Computed values

2H-WTe2 (P63/mmc), Zr substituting for W, 1 in 8 | vdW-DF (remark: doubtful: it includes the strain energy of another functional's geometry) | substitution energy E_sub -2.14 eV